α-cristobalite SiO2(101) with 4.9 single silanols per nm², band of the symmetric Al-C stretch of CH3 bonded to Al (one mode per cell) at the reacting site after the step O-SiMe3* + AlMe3 → O-AlMe2* + SiMe4 (earlier: SiMe3(NMe2) binds at O-H and loses NMe2 as HNMe2), 1.6 nm² cell by r2SCAN+rVV10 (remark: the product may have lower forms; less sure, as it couples to atoms that were held) → relative contribution of the named vibration to the band 74 %